{"compound": "α-cristobalite SiO2(101) with a single-silanol density of 4.9 nm⁻²", "system": "band of the bend of OH bonded to Si (mixed with the Si-O stretch of OH bonded to Si; the 3rd highest in wavenumber of 3 such; 2 modes per cell) at the reacting site after the step O-H* + Si(nPr)(OMe)3 → O-Si(OMe)3* + C3H8, cell covering 1.6 square nanometres", "method": "GGA-PBEsol", "remark": "not checked against measurements; the product may have lower forms", "infrared intensity (per cell, field normal to the surface) [km/mol]": 100}